La3MoC3 (Cmcm, #63)
functional: r²SCAN
plasma frequency ωp: 2.23 eV
RMS Fermi velocity: 3.72 ×10⁵ m/s
electrical resistivity times electron MFP: 38.8 ×10⁻¹⁶ Ω m²
minimum plasma frequency: 1.24 eV
ωp,max: 3.42 eV
resistivity scaling figure of merit ρλ for the best axis: 17.3 ×10⁻¹⁶ Ω m²

VRuP (P21/m, #11)
functional: r²SCAN
3d-projected electron count per V site in the occupied bands: 3.9
centre of gravity of the occupied V 3d states with respect to the Fermi energy: -1.76 eV
4d-projected electron count per Ru site in the occupied bands: 7.3
centre of gravity of the occupied Ru 4d states with respect to the Fermi energy: -3.14 eV
3p-projected electron count per P site in the occupied bands: 3.6
centre of gravity of the occupied P 3p states with respect to the Fermi energy: -5.22 eV